DFT results

Ca2NF (Fd-3m), (001) surface, 12.3 Å film | r²SCAN+D3(BJ) | calculated E_gap 1.64 eV
Pd2Al (Pnma), Mo_Pd defect (site 2 of 2), Mo doping level: 12.5% | rSCAN | D(E) averaged from about 0.4 eV below to about 0.4 eV above EF 0.526 states/eV per atom